formula	symmetry	functional	formation energy from the elements [eV/atom]
Zn<sub>7</sub>Ag<sub>5</sub>La	C2	PBEsol	-0.11